Simulation summary

hcp Co, (Pt_Co–V_Co) defect complex, in the lowest-energy configuration along its migration path; RPBE; on-site magnetic moment of the solute 0.3 μ_B; defect-induced change in total magnetic moment -2.1 μ_B